Calculated properties

Task: estimate the r2SCAN+rVV10 result for LiCdI3 (space group P-3m1).
Answer: cell volume per atom 34.7 Å³/atom